At the HSE06 level, a Ti interstitial defect in ordered In0.25Al0.75P in P-43m (an ordered alloy) shows a nearest-neighbor Ti-P distance (charge state +4) of 2.33 Å, a nearest-neighbor Ti-P distance (charge state +3) of 2.35 Å, a nearest-neighbor Ti-Al distance (charge state +2) of 2.64 Å and a nearest-neighbor Ti-Al distance (charge state +1) of 2.60 Å.